DFT results

the (010) PbSi2Ge3 surface (space group Imm2) (6.1 Å thick layer) was studied in DFT-PBEsol, where its surface energy σ equals 1.0 J/m². L12 CuNi3 was studied in DFT-PBEsol, where its DOS near EF (about ±0.4 eV) equals 1.316 states/eV per atom, its degree of spin polarisation around EF equals -45.67 %, its G_VRH equals 91.56 GPa, its Young's modulus (Voigt–Reuss–Hill average) equals 240.5 GPa, its maximum site-projected spin moment equals 0.467 μ_B and its ΔH_mix from the Fm-3m end members Cu and Ni equals 36.31 meV/atom. Within DFT (r2SCAN), the Sc_{Hf} defect in Hf2Ag (space group I4/mmm) (Sc doping level: 10%) is found to have a lattice parameter a of 3.189 Å, a c lattice constant of 12.02 Å, a mean dopant–neighbour distance over the 12 closest atoms of 3.087 Å and a change in average atomic volume of 0.207 %. The Li_{Cu} defect (site 5 of 6) in Cu15Al4 (space group P4/mmm) (Li doping level: 3.33%) was studied in DFT (r2SCAN), where its lattice parameter a equals 3.637 Å, its c lattice constant equals 17.72 Å, its mean dopant–neighbour distance over the 12 closest atoms equals 2.593 Å and its change in average atomic volume equals 0.273 %. Within DFT (r2SCAN), a (100)-cut slab of RuCoSi2 (~9 Å thick) is found to have a WF of 4.4 eV. the (10-10) FePd surface (space group P6_3/mmc) (9.3 Å thick layer) was studied in DFT-PBEsol, where its DOS near EF (about ±0.2 eV) equals 0.820 states/eV per atom, its degree of spin polarisation around EF equals -63.78 % and its maximum site-projected spin moment equals 2.948 μ_B. The neutral V_{O} defect (next to 2 Nb and 1 Ti) in HfNbTi2O8 (space group Pmmm) (36-site supercell) was studied in DFT (r2SCAN), where its DOS near EF (about ±0.4 eV) equals 0.219 states/eV per atom. YAlO3 (space group R-3c) was studied in WC, where its enthalpy of formation equals -3.6 eV atom⁻¹. Experiment gives YAlO3 (perovskite, Pnma) a formation enthalpy of -1813.4 kJ/mol (298 K).